DFT results

Al₃Sc (scandium trialuminide) (Pm3̄m, #221), Al replacing Sc at an intrinsic superlattice stacking fault with (111) fault plane, R = 1/3[1̄1̄2] | DFT (r2SCAN) | aluminum Bader net charge at the nearest site to the fault plane 0.08 e | nearest-neighbour distance of Al at the site closest to the fault plane 2.797 angstrom | Bader charge on Al in the bulk-like region far from the fault 0.18 e | Al nearest-neighbour distance far from the fault plane 2.84 angstrom | V_rel (far from the fault) -0.9 Å3
an extra Cd atom in fluorosilicate glass (SiOF) with 7% F, charge 0, mean over cells' lowest sites | r²SCAN+rVV10 on r²SCAN geometries (remark: not checked against measurements; the glass is a bond-switching model) | dissolution energy relative to bulk Cd 0.96 eV | E_sol vs. isolated Cd atom -0.37 eV
scission of surface-bound CCHCHCCHC into surface-bound CCHCHC and CHC on Rh(111) predosed with O to 6.0 atoms/nm², periodic surface cell of 1.01 square nanometres | harmonic transition-state theory on rev-vdW-DF2 (remark: this method missed its lab check on clean surfaces' barriers) | base-10 logarithm of the forward reaction rate constant in s⁻¹ at 200 °C -5.1 | base-10 logarithm of the forward reaction rate constant in s⁻¹ at 300 °C -1.9 | base-10 logarithm of the forward reaction rate constant in s⁻¹ at 400 °C 0.4 | 300 °C reverse rate constant per site at unit coverages, log10(k/s⁻¹) 4.3
individual In atom on an uncovered TiN(100) substrate | r²SCAN+rVV10 (remark: this method missed its lab check on metal adatoms; the program warned about an electronic state) | adsorption energy referenced to the isolated gas-phase atom (negative if bound) -1.929 eV
wurtzite Al0.75Sc0.25N with Ge on 12.5% of the cation sites and compensating vacancies on 4.17% of the cation sites, stress-free, one quasi-random Al28Sc12Ge6N48 cell | r²SCAN+rVV10 | static dielectric constant perpendicular to c at fixed strain 9.51 | static dielectric constant parallel to c at constant strain, ε∥^S 14.73
reaction CuCl* → Cu* + Cl* on Al-terminated θ-CuAl2(001) precovered with 4.1 CH3 per nm², periodic surface cell of 1.46 square nanometres | harmonic transition-state theory on rev-vdW-DF2 (remark: this method missed its lab check on clean surfaces' barriers; the surface itself rearranges; no saddle, as the path falls straight to the products) | log10 of the probability of reaction per impinging gas molecule at 300 °C, provided the layer does not block it 0.0
wurtzite-type Al₀.₆₇Sc₀.₃₃N with zinc substituted on 4.17% and titanium on 4.17% of the cation sites, stress-free, Al₂₈Sc₁₆Ti₂Zn₂N₄₈ SQS supercell, one configuration | DFT (r2SCAN) (remark: the same calculation in r2SCAN+rVV10 missed its lab check) | ε∞ (E ⊥ c) 5.19 | ε∞ parallel to c 5.51
Al at the Σ19 (116)[1-10] symmetric tilt grain boundary in bcc Mo, substituting for Mo 3.8 Å from the boundary plane, one solute atom per 0.61 nm² | DFT (r2SCAN) (remark: this method missed its lab check) | E_seg relative to a substitutional site in bulk Mo (negative if bound) -0.11 eV
splitting of chemisorbed CoH(PF₃)₄ into adsorbed Co(PF₃)₄ and a hydrogen adatom on Si-terminated CoSi₂(111) | RPBE//rev-vdW-DF2 (remark: the reactant is unbound in this method, so this means little) | reaction barrier measured from the adsorbed reactant 1.32 eV
AlEt3 adsorbed on Ge(100)-(2×1), with one Cl on each dimer atom, coverage 0.78 per nm², intact | HSE06-D3//r²SCAN+rVV10 (remark: not checked against measurements; counts from the monomer, though the vapour can be largely dimers; at best metastable, as a reacted form is lower in r2SCAN+rVV10) | adsorbate binding energy Eb (more negative = stronger binding) -0.61 eV
diamond cubic elemental silicon, Re(Si) center, total spin moment of 1 μB in the 0 charge state and 0 μB in the -1 charge state | HISS | total mass-weighted distortion ΔQ (0/-1) 0.58 amu^½ Å | maximum ionic displacement between the 0 and -1 charge states 0.04 angstrom
amorphous SiO2 with 4.1 OH per nm², etch step (*O)2SiF2 + PF5(g) → (*O)SiF3 + *OPF4 (PF5 breaking the Si-O back bond; once the site has reacted with 1 HF), at the Si that starts bonded to F at 1.57, F at 1.58, O at 1.59 and O at 1.61 Å, whose 1.59 Å bond breaks, 1.45 nm² cell | HSE06-D3(BJ)//r²SCAN+rVV10 (remark: one patch of a glass that a learned potential made; one site of one small amorphous model; the surface is metastable, as it has a lower form) | theoretical Eg of the thin slab before reaction, surface states included 7.41 eV | HOMO level of the slab before the etch step (E_vac = 0) -8.98 eV | E_LUMO (slab, before reaction, vs. vacuum) -1.57 eV | theoretical HOMO–LUMO gap of the thin slab at the transition state, including surface states 7.37 eV | theoretical HOMO–LUMO gap of the thin slab with the reaction products adsorbed, including surface states 7.56 eV
CH₃N* → CH₃* + N* on Ir(111) | rev-vdW-DF2 (remark: not checked against measurements) | surface reaction energy ΔE, each adsorbate in its own cell 0.39 eV
isolated Ag atom on free-standing monolayer h-BN with a four-atom hole (one N and its 3 neighbours) passivated by one H on each of its 6 rim atoms | RPBE on r²SCAN+rVV10 geometries (remark: not checked against measurements) | through-sheet diffusion barrier from where the atom lands 1.41 eV
Nb(SH)₅⁻(g) → Nb(SH)₄(g) + SH⁻(g) | ωB97M-V//ωB97X-D3(BJ) (remark: not checked against measurements) | dissociation energy at 0 K 2.75 eV
bond scission in adsorbed SiH₃Cl yielding SiH₃* + Cl* on the Ni/Si termination of NiSi(010) (Miller indices for b < a < c) | harmonic transition-state theory on r²SCAN+rVV10//rev-vdW-DF2 (remark: the same calculation in rev-vdW-DF2 missed its lab check on barriers) | base-10 logarithm of the forward reaction rate constant in s⁻¹ at 200 °C 10.6 | base-10 logarithm of the forward reaction rate constant in s⁻¹ at 300 °C 10.9 | base-10 logarithm of the forward reaction rate constant in s⁻¹ at 400 °C 11.2 | log10 of the probability of reaction per surface impingement from the gas at 300 °C 0.0
zinc-blende indium monophosphide (F4̄3m, #216), Sn(P) center | hybrid DFT (HSE06) (remark: not checked against measurements) | charge-state transition level (+/0) referenced to the VBM 0.12 eV | charge-state transition level (+/0) under the CBM 1.30 eV | charge-state transition level (0/−) referenced to the VBM 0.59 eV | charge-state transition level (0/−) under the CBM 0.83 eV
Ru atom inserted into amorphous HfO₂, q = +4 e, Fermi level in mid-gap, arithmetic mean over the global-minimum sites of the cells | HSE06 on r²SCAN geometries (remark: not checked against measurements; a learned potential made the glass) | E_sol vs. isolated Ru atom -1.78 eV
reaction Ru(C2H5)(Cp)* → Ru(C2H5)* + (Cp)* on Ru(0001) | rev-vdW-DF2 (remark: this method puts whole depositions too far uphill) | surface reaction energy ΔE, each adsorbate in its own cell -0.67 eV
dissociative ionization of gaseous IrF₂(NH₂) by electron impact to give IrF₂ + NH₂⁺ + 2 e⁻ | B2GP-PLYP-D3(BJ)//ωB97X-D3(BJ) (remark: not checked against measurements) | thermochemical reaction threshold ΔE(0 K) 13.83 eV
non-crystalline In–Ga–Zn oxide with [In]:[Ga]:[Zn] = 5:1:6, O atom (bonded to 2 In and 2 Zn; 2.65 Å from the defect) at an O vacancy holding one H (charge -1; as H on metal; the missing O was bonded to 1 In and 3 Zn; nearest metals Zn at 1.6 Å, Zn at 1.8 Å, In at 2.0 Å, Zn at 2.2 Å and Zn at 3.1 Å) | DFT (r2SCAN) (remark: not checked against measurements; a learned potential made the glass; it may ionize in a larger cell; metals trap two of the electrons, and in HSE06 such forms are almost never as stable as charge +1; without the cell's charged background, about 0.2 eV higher per unit of positive charge; with the core hole its sign may differ) | O 1s binding energy shift without final-state effects, relative to the O average in the defect-free film -0.32 eV | initial-state ΔBE(O 1s) vs. the same atom without the defect -0.16 eV
isolated neutral Be–Fe atom pair, lowest state identified, spin-unrestricted SCF | scalar-relativistic r²SCAN | mean-square total spin ⟨S²⟩ at a distance of 0.1 Å 0.00 | mean-square total spin ⟨S²⟩ at a distance of 0.125 Å 0.00 | mean-square total spin ⟨S²⟩ at a distance of 0.15 Å 0.00 | mean-square total spin ⟨S²⟩ at a distance of 0.2 Å 0.00 | mean-square total spin ⟨S²⟩ at a distance of 0.25 Å 0.00 | mean-square total spin ⟨S²⟩ at a distance of 0.3 Å 0.00
free-standing (010) slab of polar orthorhombic (Pca21) ZrO₂ with 6 cation layers, polar axis along c, 1 NH₃ adsorbed on each surface per 27 Å² cell | one-shot HSE06 on r²SCAN+rVV10 orbitals and geometries (remark: not checked against measurements) | E_surf (mean of both faces, relative to the crystal and free NH3 at 0 K) 0.98 J/m² | energy with respect to the bulk monoclinic (P21/c) phase and isolated NH₃ at 0 K 336.1 meV per cation | parent bulk phase energy with the monoclinic (P21/c) bulk set to zero 62.4 meV per cation | E_ads per NH₃ on the clean slab (negative if exothermic) -1.283 eV
splitting of an adsorbed CCCC molecule into 2 C2 adspecies on Al/Rh-terminated RhAl(110) | optB88-vdW//rev-vdW-DF2 (remark: the same calculation in rev-vdW-DF2 missed its lab check) | reaction barrier measured from the adsorbed reactant 1.22 eV
gaseous TeOBr, name: bromooxotellurium | B2GP-PLYP-D3(BJ)//ωB97X-D3(BJ) (remark: not checked against measurements) | vertical ionization potential 8.77 eV | IP_ad 8.80 eV | E(neutral) − E(anion) with both at the neutral equilibrium geometry 2.01 eV
PMe3 adsorbed on bare Cu(111), intact molecule, surface coverage 1.14 nm^-2 | vdW-DF2 | shortest P_ads–Cu_surf bond distance 2.35 angstrom
wurtzite Al₀.₇₅Sc₀.₂₅N(0001) capacitor with short-circuited Cu(111) electrodes, 8 cation planes thick, ordered alloy with zigzag chains of the rarer cation, fcc Cu strained to fit the film, abrupt single-domain model, at the interface that the polarization points toward | r²SCAN+rVV10 (remark: not checked against measurements) | areal number density of film Sc to electrode Cu contacts 19.5 per nm² | smallest interatomic separation between film-side Sc and electrode-side Cu 2.60 angstrom | mean interfacial bond length between film Sc and electrode Cu 3.21 angstrom | areal number density of film Al to electrode Cu contacts 16.7 per nm² | smallest interatomic separation between film-side Al and electrode-side Cu 2.64 angstrom | mean interfacial bond length between film Al and electrode Cu 2.68 angstrom
gas-phase reaction Ge(OtBu)2 → Ge(OH)(OtBu) + Me2C=CH2 | ωB97M(2)//PBE0-D3(BJ) (remark: not checked against measurements) | molar enthalpy of reaction, Δ_rH_m, at 298 K 58.6 kJ mol⁻¹
splitting of chemisorbed SiCl₃F into adsorbed SiCl₃ and a fluorine adatom on Si-terminated Mo₃Si(110) | rev-vdW-DF2 (remark: this method missed its lab check; DFT didn't follow the whole path) | reaction barrier measured from the adsorbed reactant 0.43 eV | energy of the activated complex relative to the reactant in the gas phase 0.02 eV
rutile TiO2 with 1 Er for Ti and 1 Ta for Ti in 8 formula units, lowest arrangement found, stress-free, space group Cm, the ideal rutile cell's axes a ≤ b, single domain at 0 K and fixed strain | DFT (LDA) (remark: the same calculation in r2SCAN+rVV10 missed its lab check; the cell is polar, so this may be a frozen ferroelectric's response; undoped rutile TiO2 comes out much too soft) | directionally averaged static relative permittivity εr 118 | εa(0) 127 | static εr along b 127 | total (ionic + electronic) dielectric constant in the c direction 102
H interstitial in amorphous In-Ga-Zn-O (In:Ga:Zn = 1:3:6), H bound to Ga/Zn at 1.71/1.77 Å, q = -1, no O closer to H than the one at 2.35 Å | DFT (r2SCAN) (remark: a learned potential made the glass; this method's wavenumbers just missed their lab check) | harmonic ν_max of H 1568 cm^-1 | Bader charge of the hydrogen atom -0.50 e
Sb substitutional at the S site of freestanding single-layer 1T-SnS₂ | hybrid DFT (HSE06) (remark: a further charge may be stable) | q_max (stable charge states) 2 e | lowest stable charge state -1 e